## β-cristobalite silicon dioxide (space group I-42d, #122), uniaxial strain ε = -1% along [110]
mBEEF results
elastic strain energy: 0.461 meV per atom
axial stress under uniaxial loading (tensile positive): -0.837 GPa